First-principles data

Calculations on the point defect P(O) in rock-salt MgO (total magnetic moment 1 μB for q = 0 and 0 μB for q = -1) with r²SCAN (remark: such values missed their lab check) yield an emission width at 0 K (electron capture at charge 0) of 0.64 eV.
With LAK on r2SCAN geometries, we obtain for an O atom (bonded to 1 In and 2 Ga; 3.07 Å from the defect) at an O vacancy holding two H (charge +2; as one H on metal and a hydroxyl; the missing O was bonded to 1 In, 2 Ga and 1 Zn; nearest metals Zn at 1.8 Å, In at 2.0 Å, Ga at 2.4 Å, Ga at 2.8 Å and Ga at 3.2 Å) in amorphous mixed oxide of indium, gallium and zinc in the atomic proportions 1:2:1 (remark: such values missed their lab check; a learned potential made the glass; includes a lasting rearrangement of the glass) a quadrupole coupling C_Q of ¹⁷O of 5.35 MHz.
With LAK + Landauer transport, we obtain for P at the (10-11)[1-210] symmetric tilt boundary in hexagonal close-packed Ru (substitutional at Ru site, 7.6 solute atoms/nm²) (remark: the same calculation in r2SCAN missed its lab check on pure metals' clean boundaries; may not be converged) a specific resistance added to the clean boundary's of 0.369 fΩ m², a specific resistance of 0.657 fΩ m², a mean electron reflection probability of 51.6 % and a Landauer conductance per area of 0.7862 ×10¹⁵ S/m².
With r2SCAN on HSE06 geometries, we obtain for N on O's site next to interstitial H in alpha-Al2O3 (R-3c) (charge +1, spin 1/2, about C1 symmetry, nucleus: Al with 5 O at 1.83 to 1.94 Å, 1 N at 1.93 Å and 1 H at 2.06 Å, 1.93 Å from the atom with the most spin) a quadrupole coupling eQVzz/h of ²⁷Al of -4.22 MHz and a net spin on the atom (in its Voronoi cell) of -0.001 electrons.